Calculations on ZrPt₆Ag intermetallic [Cmmm] (Cmmm-ordered) with r2SCAN meta-GGA yield a heat of formation of -0.56 eV/atom. With MACE-MPA-0 (machine-learned potential), we obtain for MnLa₂C₂ (manganese lanthanum carbide) [I4/mmm] a heat of formation of -0.07 eV/atom.